Simulation summary

With Boltzmann equation in PET-OMat, on a structure that the potential relaxed and DFT didn't, we obtain for cubic TaRuAs in F-43m (temperature: 300) a proportion of lattice thermal conductivity due to interband phonon tunnelling at 300 K (Boltzmann transport, machine-learned interatomic potential) of 1 %, a τ_4ph⁻¹/τ_tot⁻¹ for heat-carrying phonons at T = 300 K (machine-learned potential, Boltzmann equation) of 4 % and a phonon mean-free-path at a normalised accumulated thermal conductivity of 0.5 at 300 K (Peierls–Boltzmann equation, ML interatomic potential) of 45.0 nm.